* B1-phase Ga$_{0.75}$Sc$_{0.25}$N with La occupying 2.08% of cation sites, 0 GPa, Ga$_{35}$Sc$_{12}$LaN$_{48}$ quasirandom supercell, single configuration: r²SCAN (remark: the same calculation in r2SCAN+rVV10 missed its lab check) ΔE relative to wurtzite 539.5 meV per formula unit
* zinc blende GaN doped with 33.3% Sc on the cation sites, 0 GPa, Ga$_{32}$Sc$_{16}$N$_{48}$ quasirandom supercell, single configuration: LDA (remark: not checked against measurements) ΔE relative to wurtzite 63.9 meV per formula unit
* zinc blende Al$_{0.75}$Sc$_{0.25}$N doped with 8.33% In on the cation sites, 0 GPa, Al$_{32}$Sc$_{12}$In$_4$N$_{48}$ quasirandom supercell, single configuration: LDA (remark: not checked against measurements) ΔE relative to wurtzite 85.5 meV per formula unit
* zinc blende AlN doped with 25% B on the cation sites, 0 GPa, Al$_{36}$B$_{12}$N$_{48}$ quasirandom supercell, single configuration: r2SCAN+rVV10 (remark: not checked against measurements) ΔE relative to wurtzite 43.8 meV per formula unit
* NaCl-type Al$_{0.67}$Sc$_{0.33}$N with 4.17% Ca and 4.17% Si substitution on the cation sublattice, 0 GPa, Al$_{28}$Sc$_{16}$Si$_2$Ca$_2$N$_{48}$ quasirandom supercell, single configuration: r2SCAN+rVV10 (remark: this method missed its lab check) ΔE relative to wurtzite 137.2 meV per formula unit
* layered hexagonal (held flat) GaN with Mg on 4.17% of the cation sites and Zr on 4.17% of the cation sites, stress-free, one quasi-random Ga44Mg2Zr2N48 cell: r²SCAN (remark: not checked against measurements) ΔE relative to wurtzite 421.2 meV per formula unit
* B3-type AlN with cation-site occupancies of 8.33% Zn and 8.33% Ti, 0 GPa, Al$_{40}$Zn$_4$Ti$_4$N$_{48}$ quasirandom supercell, single configuration: r2SCAN+rVV10 (remark: not checked against measurements) ΔE relative to wurtzite 28.1 meV per formula unit
* h-BN-like GaN with 18.8% Ge and 6.25% compensating vacancies on the cation sublattice, constrained to be planar, 0 GPa, Ga$_{36}$Ge$_9$N$_{48}$ quasirandom supercell, single configuration: r2SCAN+rVV10 (remark: not checked against measurements) ΔE relative to wurtzite 397.1 meV per formula unit
* zinc blende GaN with B on 2.08% of the cation sites, stress-free, one quasi-random Ga47BN48 cell: r2SCAN+rVV10 (remark: not checked against measurements) ΔE relative to wurtzite 12.0 meV per formula unit
* NaCl-type Al$_{0.67}$Sc$_{0.33}$N with 2.08% Ca and 2.08% Hf substitution on the cation sublattice, 0 GPa, Al$_{30}$Sc$_{16}$HfCaN$_{48}$ quasirandom supercell, single configuration: r2SCAN+rVV10 (remark: this method missed its lab check) ΔE relative to wurtzite 107.3 meV per formula unit
* B1-phase GaN with Sc occupying 66.7% of cation sites, 0 GPa, Sc$_{32}$Ga$_{16}$N$_{48}$ quasirandom supercell, single configuration: HSE06 on r2SCAN+rVV10 geometries (remark: the same calculation in r2SCAN+rVV10 missed its lab check) ΔE relative to wurtzite 5.3 meV per formula unit
* layered hexagonal (held flat) AlN with Ca on 4.17% of the cation sites and Ti on 4.17% of the cation sites, stress-free, one quasi-random Al44Ca2Ti2N48 cell: HSE06 on r2SCAN+rVV10 geometries (remark: not checked against measurements) ΔE relative to wurtzite 194.4 meV per formula unit